Within DFT (PBEsol), zinc oxide (uniaxially strained by -1% along [0001]) is found to have an average strain perpendicular to the loading direction of 0.342 %.
rhombohedral barium titanate (uniaxially strained by -3% along [0001]) was studied in DFT (PBEsol), where its average strain perpendicular to the loading direction equals 0.456 %.
trigonal HfSiC2 in No. 156 (uniaxially strained by +3% along [1-100]) was studied in DFT (PBEsol), where its average strain perpendicular to the loading direction equals -0.952 %.
NiAs-type SnCu in No. 194 (uniaxially strained by +2% along [0001]) was studied in DFT (PBEsol), where its average strain perpendicular to the loading direction equals -0.531 %.